Simulation summary

1. CdMgS6Zn4 in R3m, (11-20) plane strained biaxially by -1%: DFT (LDA) lattice parameter c 56.27 Å, mass density 4.123 g/cm^3, ⟨d_NN⟩ 2.310 Å, d_min(S–first shell) 2.279 Å, maximum distance from S to its first-shell neighbors 2.471 Å, relative change in the (11-20) interplanar spacing 0.995 %
2. GaInSeTe in Fmmm: DFT-PBE lowest Γ-point phonon frequency excluding acoustic modes (imaginary reported as negative) -31.69 cm^-1
3. CuIn4 in I4/mmm: DFT-PBEsol density of states within about 0.2 eV of the Fermi energy 0.405 states/eV per atom
4. Mg3BiPAs2 in P-6m2: MACE-MPA-0 (machine-learned potential) bulk elastic modulus 42 GPa
5. C5Ta4Zr in R-3m, (0001) plane strained biaxially by -3%: DFT-PBEsol calculated band gap 0.00 eV
6. Bi2HfSb4Sr in P4/mmm: DFT-PBEsol V/N 27.2 Å³ per atom
7. Al5As3P2 in R3m: DFT-r2SCAN V/N 21.9 Å³ per atom
8. IrO2 in P42/mnm, +0.75% biaxial strain in the (001) plane: DFT-PBEsol cell parameter a 4.518 Å, lattice parameter c 3.149 Å, mass density 11.58 g/cm^3, ⟨d_NN⟩ 1.968 Å, d_min(Ir–first shell) 1.968 Å, maximum distance from Ir to its first-shell neighbors 1.996 Å; vs experimental value: unstrained IrO2 (rutile, P42/mnm): a = 4.49, c = 3.14 Å; unstrained IrO2 (tetragonal, P42/mnm): density = 11.7 g/cm³ (298 K)
9. Ca2O6SnTi in P4/mmm: DFT-PBE cell parameter a 3.983 Å, lattice parameter c 7.928 Å, mass density 4.525 g/cm^3, ⟨d_NN⟩ 2.114 Å
10. AsB2P in P-4m2: DFT-r2SCAN modulus of rigidity (Hill average) 154.3 GPa, Young's modulus (Voigt–Reuss–Hill average) 348.2 GPa, elastic constant C11 376.9 GPa, elastic constant C12 20.92 GPa, elastic constant C13 71.22 GPa
11. Ge2PbSi in P3m1: DFT-r2SCAN density of states within about 0.2 eV of the Fermi energy 0.111 states/eV per atom
12. Pb2SSe in P4/mmm, +1% uniaxial strain parallel to [001]: DFT-PBEsol avg. transverse strain ε_T -0.092 %
13. BiSb3Se3Te3 in R3m: PET-OMat-S+D3(BJ) (machine-learned potential) formation energy -0.21 eV atom⁻¹
14. Pb2HfTiO6 in P4mm: DFT-PBEsol mass density 9.215 g/cm^3, ⟨d_NN⟩ 2.045 Å, cell parameter a 5.630 Å, lattice parameter c 4.188 Å, Hf-site bond length averaged over the 6 nearest neighbours 2.075 Å
15. Si3Sn in P-4m2, (001) plane strained biaxially by +1.5%: GFN1-xTB (tight binding) strain energy E_s 3.152 meV atom⁻¹, average in-plane normal stress (+ tensile, − compressive) 1.375 GPa
16. Nb2O5 in Pmmn, -1% uniaxial strain parallel to [001]: HSE06@PBE calculated band gap 4.02 eV; vs experimental value: Nb2O5 (phase not stated): band gap = 3.4 eV (n-type)
17. orthorhombic GdO3Sc, +1.5% uniaxial strain parallel to [100]: DFT-PBE (remark: doubtful) conduction-band effective mass 4.30 m_0
18. O3-type CrNaO2, lattice fixed to that of NaGaO2: DFT-PBEsol net magnetic moment μ 0.75 μ_B/atom
19. face-centered cubic Ni: DFT-PBEsol (remark: doubtful) mass density 9.401 g/cm^3; vs experimental value: density = 8.91 g/cm³ (fc cubic, 293 K)
20. NaCl-type SnTe: DFT-r2SCAN longitudinal wave speed c_L in a polycrystal 3.671 km/s, polycrystalline transverse sound velocity 2.210 km/s, Debye temperature (elastic) 228.2 K; vs experimental value: longitudinal speed of sound = 3250 m/s, or 3.25 km/s (ultrasonic pulse echo), transverse speed of sound = 1838 m/s, Debye temperature = 132 K (cubic)
21. HfZrTi2O8 in Cm, +1.12% shear strain between [010] and [100]: GLLB-SC (remark: doubtful) conduction-band effective mass 2.86 m_0
22. CaMoO6Pb2 in Fm-3m: DFT-PBE V/N 14.5 Å³ per atom
23. Mo2S5Se3W2 in P3m1: PBE+D3(BJ) formation energy -0.84 eV atom⁻¹
24. GaSe, freestanding sheet, lattice fixed to that of GaTe: DFT (LDA) ionization energy 5.60 eV